DFT results

chalcopyrite silver aluminium telluride, (110) surface plane, Te-terminated, with AgAl beneath, from the bulk band edges
functional: DFT-HSE06
valence band maximum below the vacuum level: 5.66 eV

Mn3WO6 (R-3), (11-20) surface plane, terminated by half a layer of Mn, with 2 O beneath, from the bulk band edges
functional: r2SCAN+U
valence band maximum below the vacuum level: 4.26 eV

CuAu-ordered GaSb0.5As0.5 (P-4m2), (100) surface plane, GaSb-terminated, with GaAs beneath, from the bulk band edges
functional: DFT-HSE06
valence band maximum below the vacuum level: 4.95 eV

NH4V(NH3)O(PO4) (P21), (10-1) surface, ending in HO over N, from the bulk band edges
functional: DFT-HSE06
valence band maximum below the vacuum level: 6.61 eV